Simulation summary

When Ti2Cu7 in C2/m, no. 12 is calculated with LDA (remark: doubtful: it includes the strain energy of another functional's geometry), the E_form is 0.0 eV atom⁻¹.